Computed values

According to rMS-RPBEl, a neutral Rh-on-W antisite (site 2 of 2) in WIr2Rh (Amm2) (32-atom cell, from the pure elements) (remark: doubtful: it includes the strain energy of another functional's geometry) has a formation energy E_f of 1.82 eV.
At the r2SCAN+D4 level, a neutral H interstitial in Ga5AlAs2Sb4 (Cm) (36-atom cell, from the pure elements) shows a formation energy E_f of 1.27 eV.
According to r2SCAN, a neutral Ta-on-Se antisite (Ta_{Se}) (next to 1 Sn and 2 Ta) in HfTa2SnSe8 (P2/m) (36-atom supercell, elemental reference states) (remark: doubtful: it includes the strain energy of another functional's geometry) has a formation energy E_f of 2.36 eV.
According to HSE06, a neutral Mo-on-Ti antisite (Mo_{Ti}) in ordered Hf0.5Ti0.5MoN (Pm) (24-atom supercell, elemental reference states) (remark: doubtful: it includes the strain energy of another functional's geometry) has a formation energy E_f of 2.16 eV.
At the MACE-MPA-0+D3(BJ) (machine-learned potential) level, a neutral vacancy on the Te sublattice (V_{Te}) (next to 3 Cd and 1 Zn) in Cd2SnZn2Te5 (Cm) (30-atom supercell, elemental reference states) shows a formation energy E_f of 2.15 eV.
According to r2SCAN+rVV10, a neutral Fe vacancy in HfFe4Ge2 (P42/mnm) (28-atom cell, from the pure elements) (remark: doubtful: it includes the strain energy of another functional's geometry) has a formation energy E_f of 0.75 eV.
At the r2SCAN level, a neutral Ag-on-Li antisite in LiAgBi2Se4 (P2/m) (32-atom cell, from the pure elements) shows a formation energy E_f of 1.98 eV.
According to SG4, a neutral P vacancy (next to 3 B) in InB4P5 (Cm) (30-atom cell, from the pure elements) (remark: doubtful: it includes the strain energy of another functional's geometry) has a formation energy E_f of 1.78 eV.
At the MS-PBEl level, a neutral Zn-on-Ge antisite (Zn_{Ge}) (4-fold site) in Ba2ZnGa4Ge3 (P-4m2) (30-atom supercell, elemental reference states) (remark: doubtful: it includes the strain energy of another functional's geometry) shows a formation energy E_f of -0.04 eV.
According to r2SCAN, a neutral vacancy on the Se sublattice (V_{Se}) (site 4 of 5) in Ti3Se5 (P-1) (in the titanium-rich limit, using a cell of 32 atoms) has a formation energy E_f of 1.33 eV.
According to r2SCAN, a neutral vacancy on the Mn sublattice (V_{Mn}) in a sheet of Mg2MnI6 (36-atom supercell, elemental reference states) has a formation energy E_f of 4.12 eV.
At the HSE06 level, a neutral Sn-on-Ga antisite (Sn_{Ga}) (4-fold site) in Sr2Rh4Ga3Sn (P-4m2) (30-atom supercell, elemental reference states) (remark: doubtful: it includes the strain energy of another functional's geometry) shows a formation energy E_f of 0.12 eV.